First-principles data

Within RPA@r2SCAN, Zr2MoPt (Fm-3m) is found to have an E_form of -0.59 eV atom⁻¹.